First-principles data

| Crystal | Symmetry | System | Functional | Result |
|---|---|---|---|---|
| K₄CdBi₂ (112̄0) | R3̄m | 9.1 Å film | PET-MAD-S 1.6 (machine-learned potential) | specific surface energy 0.3 J/m² |
| MoWB4 | Cm | - | r²SCAN | density of states within about 0.4 eV of the Fermi energy 0.278 states/eV per atom |